First-principles data

DFT-r2SCAN predicts that Ta<sub>3</sub>NbGa<sub>2</sub> [Amm2] has a D<sub>calc</sub> of 12.59 g/cm³, a ⟨d<sub>NN</sub>⟩ of 2.815 Å, a lattice parameter a of 4.835 Å, a unit cell dimension b of 4.832 Å, a cell parameter along the c axis of 8.751 Å and an average distance from Nb to its 10 nearest neighbors of 2.843 Å.

DFT-r2SCAN gives ZnCd3Ge2Pb2As8 [C2] a D<sub>calc</sub> of 6.043 g/cm³, a ⟨d<sub>NN</sub>⟩ of 2.522 Å, a lattice parameter a of 8.459 Å, a unit cell dimension b of 11.98 Å, a cell parameter along the c axis of 8.466 Å and a cell angle beta (conventional cell) of 90.01 deg.

DFT-HSE06 predicts that In<sub>2</sub>Al<sub>2</sub>GaAs<sub>4</sub>Sb [Imm2] has a D<sub>calc</sub> of 4.919 g/cm³, a ⟨d<sub>NN</sub>⟩ of 2.506 Å, a lattice parameter a of 4.196 Å, a unit cell dimension b of 21.00 Å, a cell parameter along the c axis of 5.935 Å and an average distance from Ga to its 4 nearest neighbors of 2.550 Å.

DFT-PBEsol predicts that Ba<sub>3</sub>SrCd<sub>4</sub>Sb<sub>4</sub>Br<sub>4</sub> [Pm] has a D<sub>calc</sub> of 5.520 g/cm³, a ⟨d<sub>NN</sub>⟩ of 3.000 Å, a lattice parameter a of 8.331 Å, a unit cell dimension b of 4.815 Å, a cell parameter along the c axis of 13.45 Å and a cell angle beta (conventional cell) of 101.7 deg.

DFT-HSE06 gives BaPbTiSnO6 [Pmmm] a D<sub>calc</sub> of 7.734 g/cm³, a ⟨d<sub>NN</sub>⟩ of 2.152 Å, a lattice parameter a of 4.040 Å, a unit cell dimension b of 5.676 Å, a cell parameter along the c axis of 5.684 Å and an average distance from Ba to its 12 nearest neighbors of 2.850 Å.

DFT-PBEsol predicts that Mn4Al3Ga9 [P2/m] has a D<sub>calc</sub> of 6.074 g/cm³, a ⟨d<sub>NN</sub>⟩ of 2.398 Å, a lattice parameter a of 6.163 Å, a unit cell dimension b of 6.638 Å, a cell parameter along the c axis of 6.202 Å and a cell angle beta (conventional cell) of 90.04 deg.

DFT-r2SCAN predicts that VW3O8 [Immm] has a D<sub>calc</sub> of 9.184 g/cm³, a ⟨d<sub>NN</sub>⟩ of 1.960 Å, a lattice parameter a of 5.652 Å, a unit cell dimension b of 6.816 Å, a cell parameter along the c axis of 6.856 Å and an average distance from V to its 6 nearest neighbors of 2.014 Å.

DFT-r2SCAN gives CaPd<sub>4</sub>Zn<sub>2</sub> [I4/mmm] a D<sub>calc</sub> of 8.597 g/cm³, a ⟨d<sub>NN</sub>⟩ of 2.682 Å, a lattice parameter a of 6.606 Å, a cell parameter along the c axis of 5.280 Å and an average distance from Pd to its 11 nearest neighbors of 2.825 Å.

rev-vdW-DF2 predicts that Ge<sub>2</sub>BiSbS<sub>2</sub>Te<sub>3</sub> [Cm] has a D<sub>calc</sub> of 6.066 g/cm³, a ⟨d<sub>NN</sub>⟩ of 2.808 Å, a lattice parameter a of 34.42 Å, a unit cell dimension b of 4.118 Å, a cell parameter along the c axis of 7.147 Å and a cell angle beta (conventional cell) of 94.02 deg.

DFT-HSE06 predicts that SnPb<sub>5</sub>SeS<sub>5</sub> [Pm] has a D<sub>calc</sub> of 7.151 g/cm³, a ⟨d<sub>NN</sub>⟩ of 2.855 Å, a lattice parameter a of 7.393 Å, a unit cell dimension b of 4.218 Å, a cell parameter along the c axis of 10.38 Å and a cell angle beta (conventional cell) of 90.36 deg.

DFT-HSE06 predicts that K<sub>4</sub>Pt<sub>2</sub>TeSe<sub>3</sub> [Cm] has a D<sub>calc</sub> of 5.236 g/cm³, a ⟨d<sub>NN</sub>⟩ of 2.855 Å, a lattice parameter a of 8.510 Å, a unit cell dimension b of 9.982 Å, a cell parameter along the c axis of 7.629 Å and a cell angle beta (conventional cell) of 116.9 deg.

HSE06+D3 gives Ge<sub>4</sub>Ga<sub>4</sub>Bi<sub>4</sub>SeS<sub>3</sub> [P3m1] a D<sub>calc</sub> of 5.920 g/cm³, a ⟨d<sub>NN</sub>⟩ of 2.492 Å, a lattice parameter a of 7.961 Å, a cell parameter along the c axis of 8.078 Å, an average distance from Se to its 3 nearest neighbors of 2.555 Å and an average distance from S to its 3 nearest neighbors of 2.445 Å.